compound  symmetry  system  method  remark  result
BaMn3O4  Cmmm  -  DFT (r2SCAN)  -  formation enthalpy -2.04 eV atom⁻¹
SnPt2S4Se2  P3m1  -  r2SCAN+rVV10  -  onset energy of strong light absorption (abs. coeff. 10/μm) 1.502 eV; R at 589 nm 44.63 %; refractive index n (λ = 589 nm) 3.968; extinction coefficient at 589 nm 1.996; refractive index n (λ = 193 nm) 2.415; extinction coefficient at 193 nm 1.701
Mg3HfTi2Ag6  Cmmm  -1% uniaxial strain along [100]  HISS  -  calculated energy gap 0.00 eV
Ti3Se5  C2/c  +3.6% uniaxial strain along [010]  DFT (r2SCAN)  -  maximum first-shell Se–neighbour separation r_max 2.660 Å; mean transverse normal strain -0.842 %
La3MnAlS7  P63  spins alternating (0001) planes  HSE12  -  magnetization M 0.00 Bohr magnetons per atom
Ca2LaLuCu2Se6  Pm  -  revPBE0  -  calculated minimum direct band gap 2.165 eV
Au7Pt  I4/mmm  -  BEEF-vdW  -  formation enthalpy 0.01 eV atom⁻¹
ordered SrRhGe0.5Si0.5  P4mm  -  AM05  -  R at 589 nm 42.72 %; refractive index n (λ = 589 nm) 2.100; extinction coefficient at 589 nm 2.248; refractive index n (λ = 193 nm) 1.396; extinction coefficient at 193 nm 1.401
Pb2Mg4SSe5  P3m1  on the lattice of Pb2Cd4SSe5  DFT (LDA)  -  calculated energy gap 1.08 eV
NbCr4Mo2  R-3m  -  SG4  -  cell volume per atom 13.3 Å³/atom
MgZn3Se2Te2  Pmm2  -  DFT-PBEsol  without LO-TO splitting  highest optical phonon frequency at Γ 305 cm-1
ordered Cs1.5Na0.5AuSb  Pm  -  DSH  -  calculated minimum direct band gap 1.709 eV
Sr2ZrPd3Sb4  P-4m2  -  MACE-MPA-0 (machine-learned potential)  -  Hill shear modulus 13.98 GPa; Hill-averaged Young's modulus 39.29 GPa; elastic stiffness coefficient c11 89.23 GPa; elastic stiffness coefficient c12 51.30 GPa; elastic stiffness coefficient c13 59.86 GPa; elastic stiffness coefficient c33 108.7 GPa
ordered HgGe0.5Si0.5P2  I-4  -  PET-OMAD-S+D3(BJ) (machine-learned potential)  -  Hill shear modulus 37.04 GPa; Hill-averaged Young's modulus 97.22 GPa; elastic stiffness coefficient c11 122.1 GPa; elastic stiffness coefficient c12 69.24 GPa; elastic stiffness coefficient c13 71.09 GPa; elastic stiffness coefficient c33 110.4 GPa
NiAgPd2Au2  P3m1  on the lattice of NiAgPd2In2  PBEsol+SOC  -  mean density of states in a window of roughly ±0.2 eV centred on EF 1.081 states/eV per atom; highest spin moment of any atom 0.407 μ_B; magnitude of the largest atomic orbital magnetic moment 0.070 μ_B
BaVS3  Pm-3m  at 4 GPa  DFT (LDA)  -  mean density of states in a window of roughly ±0.2 eV centred on EF 0.532 states/eV per atom; spin polarization near the Fermi level 13.38 %